Calculated properties

| compound | case | functional | remark | vertical level above valence band of monolayer WSe2 (charge -1 to 0) [eV] | relaxation energy after the vertical transition (charge -1 to 0) [eV] | mass-weighted displacement ΔQ between the charge states (0/-1) [amu^½ Å] |
|---|---|---|---|---|---|---|
| W_Hf near the interface of monolayer WSe₂ capped with amorphous HfO₂ | 1.8 Å from interface 1 in a-HfO₂, coordinated by 5 O | HSE06+D3(BJ) | one site in one model; one charge is only metastable; includes a wider rearrangement of the stack; not converged with the cell's size; this method missed its lab check; includes rebonding | -0.23 | 2.06 | 28.7 |